{"formula": "V₅BGe₃", "sg": "P6₃/mcm", "case": "substitutional titanium impurity at the vanadium site (8-fold site), 1 in every 20 substituted", "xc": "WC", "N(E) within ~0.4 eV of E_F [states/eV per atom]": 0.713}
{"formula": "V3Cr5", "sg": "P4/mmm", "case": "(110) surface, 6.1 Å film", "xc": "DFT (PBEsol)", "surface energy [J/m2]": 3.5}
{"formula": "ruthenia", "sg": "C2/m", "case": "(100) facet, 13.8 Å thick film", "xc": "vdW-DF-cx", "remark": "doubtful: it includes the strain energy of another functional's geometry", "surface energy [J/m2]": 1.4}
{"formula": "Sc-Co-Ga compound Sc₅Co₄Ga", "sg": "P4/mmm", "xc": "DFT (LDA)", "remark": "doubtful", "spin polarization near the Fermi level [%]": 17.73}